First-principles data

DFT (r2SCAN) run on Pd2Nb3Hf3 (Immm) (remark: doubtful: the cell and its end members may not have kept one structure) finished: mixing energy relative to Nb3Pd and Hf3Pd in the Cmmm structure = 47.92 meV atom⁻¹